According to GGA-PBEsol, a (101)-oriented film of LiMgN (about 12 Å thick, with K for the outermost Li) has an electron affinity (EA) of 1.44 eV.